Simulation summary

Compound  Symmetry  Case  Method  Remark  Result
Ca4ClIP2  #166  -  HSE06  -  atomic volume 27.8 Å³/atom
Ca2Rh  #139  -  r²SCAN  -  unit-cell edge length a 3.459 angstrom; lattice parameter c 13.52 angstrom; crystal density 3.758 g/cm³; mean NN distance 2.949 angstrom
Mg4S3Te3Zn2  #1  -  r²SCAN  -  atomic volume 26.3 Å³/atom
CuHfSc2  #123  uniaxial strain ε = -0.5% along [001]  MACE-MPA-0 (machine-learned potential)  -  lowest optical phonon frequency at Γ (imaginary shown as negative) 97.37 cm⁻¹
CsF6HgNa  #149  -  HSE06  -  atomic volume 21.5 Å³/atom
AsB5Bi2P2  #5  under 10 GPa  r²SCAN  -  static dielectric constant ε0 12.2
B4Ga3P7  #119  -  PBEsol  -  lowest optical phonon frequency at Γ (imaginary shown as negative) 80.63 cm⁻¹
As2LaPd2  #69  -  PET-OMat-S (machine-learned potential)  -  highest Γ-point phonon frequency of the simulation cell 226.7 cm⁻¹
F6MgZr  #148  -  HSE06  -  atomic volume 15.9 Å³/atom
CuNbO3  #12  (100) biaxial strain, ε = +1.5%  r²SCAN  doubtful  static dielectric constant ε0 17.9
Ba3Ca  #123  at the lattice parameters of Ba3Sr  r2SCAN-L  doubtful: the average over energy may be far from the value at the Fermi level itself, and can even change the other way  electronic density of states near the Fermi level (within about 0.2 eV) 1.676 states/eV per atom
ScInAl2N4  P2/m  -  MACE-MPA-0 (machine-learned potential)  -  polycrystalline shear modulus in the Voigt-Reuss-Hill approximation 127.6 GPa; Hill-averaged Young's modulus 318.7 GPa; Poisson's ratio (Voigt–Reuss–Hill average) 0.249; longitudinal wave velocity of the polycrystalline aggregate 8.405 km s⁻¹; polycrystalline transverse sound velocity 4.858 km s⁻¹; Debye temperature from elastic constants 736.5 K